DFT results

GGA-PBEsol predicts that copper replacing palladium (Cu(Pd)) (4-fold site) in RhPd3Y2Ge4 (space group C222, #21) (1 in every 9 substituted) (remark: doubtful: it relaxed to a cell whose proportions differ from the given one's by over 8%) has a density of states within about 0.4 eV of the Fermi level of 0.514 states/eV per atom.
MS0 gives magnesium replacing indium (Mg(In)) (10-fold site) in In3Ag (space group Pm-3m, #221) (1 in every 18 substituted) (remark: doubtful) a density of states within about 0.4 eV of the Fermi level of 0.394 states/eV per atom.